Computed values

| compound | symmetry | system | method | remark | result |
|---|---|---|---|---|---|
| Sn₂Ge₆Se₇Te | Pm | - | PBE0 | - | theoretical largest eigenvalue gap in the neighborhood of the Fermi level 1.723 eV; theoretical gap between the highest occupied and lowest unoccupied levels 1.723 eV |
| CuCo₃ | - | (112̄0) slab, roughly 7 Å in thickness, corresponding to a {110} face of the cubic parent | WC | - | net magnetization 1.24 μB per atom |
| (100)-oriented SnZr₃N surface | Cmcm | d_slab = 5.1 Å | vdW-DF2 | doubtful: it includes the strain energy of another functional's geometry | surface energy 1.47 J m⁻² |
| (110)-oriented CrCs₂F₆ surface | Fm3̄m | d_slab = 12.6 Å | r²SCAN+rVV10 | doubtful: it includes the strain energy of another functional's geometry | surface energy 0.10 J m⁻² |
| Sb₄As₂TeS₃ | Cm | - | r²SCAN+D3(BJ) | - | theoretical density 5.489 g/cm³; average nearest-neighbor distance 2.514 Å; cell length a 11.06 Å; b 4.014 Å; c 12.79 Å; interaxial angle β in the conventional cell 113.4 ° |
| Pt₃CaB | P6̄m2 | Oᵢ× defect, cell size N_atoms = 30 | DFT (LDA) | - | electronic DOS in a window of about ±0.4 eV centered on the Fermi energy 0.285 states/eV per atom |
| (001)-oriented NiPd₂RuGe₂ surface | P4₂/nmc | d_slab = 19.1 Å | DFT-HSE06 | - | theoretical bandgap energy 0.00 eV |
| Sn₆CuNi | R3̄ | - | DFT-HSE06 | doubtful: it includes the strain energy of another functional's geometry | E_form 0.06 eV/atom |
| (010)-oriented AlYN₂ surface | Pna2₁ | d_slab = 14.0 Å | optB88-vdW | - | ionisation energy 4.17 eV |
| scheelite-type LuVO4 | I41/a | K substituting for Lu, 1 in 8 | DFT-HSE06 | doubtful: the cell isn't fully relaxed | substitution energy 11.10 eV |
| (100)-oriented SrPSe₃ surface | P2₁/c | d_slab = 11.5 Å | DFT-HSE06 | - | ionisation energy 5.91 eV |
| Sn₃In₂Ni₆Sb | Pmm2 | - | DFT-r2SCAN | - | E_form -0.19 eV/atom |
| CuRh₄ | R3̄m | - | PET-OMAD-S (machine-learned potential) | - | shear modulus (VRH average) 138.6 GPa; aggregate Young's modulus Y (VRH) 352.4 GPa; c11 483.9 GPa; c12 161.5 GPa; c13 139.4 GPa; c33 462.1 GPa |
| FeSeS | P213 | neutral Se vacancy, 24-atom cell, from the pure elements | DFT-PBEsol | doubtful | formation energy 3.51 eV |
| (110)-oriented Cu₄Au₅Mg surface | P4/mmm | d_slab = 9.0 Å | DFT-HSE06 | - | theoretical bandgap energy 0.00 eV |
| Sr₃B₂O₆ | R3̄c | Si_B defect, on 1 of 8 sublattice sites | r²SCAN+D3(BJ)-ATM | - | total spin moment ms of the cell 1 μ_B; maximum local spin moment 0.093 μ_B |
| TiHfGe | P4/nmm | Ti_Ge× defect, 24-atom cell, μi = μi(pure element) | SCAN+rVV10 | doubtful: it includes the strain energy of another functional's geometry | formation energy 3.51 eV |
| GaNi₄Zr | F4̄3m | Pb_Ga defect, on 1 of 4 sublattice sites | MS0 | - | substitution energy 1.30 eV |
| (110)-oriented FeMoTa₂ surface | Fm3̄m | d_slab = 4.4 Å | DFT-PBEsol | - | electron work function 4.47 eV |
| ordered WSi₀.₅Ge₁.₅ | Amm2 | - | DFT-r2SCAN | - | E_form 0.29 eV/atom |
| PdCo₃ | P4/mmm | V_Pd× defect, cell size N_atoms = 32 | DFT-r2SCAN | - | electronic DOS in a window of about ±0.4 eV centered on the Fermi energy 0.801 states/eV per atom; spin polarization near the Fermi level -66.05 %; total spin moment ms of the cell 48.11 μ_B; maximum local spin moment 2.090 μ_B |
| AlCo₂Sc | Pm3̄m | - | MACE-MPA-0 (machine-learned potential) | - | E_form -0.46 eV/atom |
| AgNaO | Cmme | - | DFT-r2SCAN | - | cell length a 5.639 Å; b 6.115 Å; c 5.315 Å |
| (110)-oriented Ga₂PdMn surface | P4/mmm | d_slab = 7.9 Å | DFT-HSE06 | doubtful: it includes the strain energy of another functional's geometry | surface energy 0.96 J m⁻² |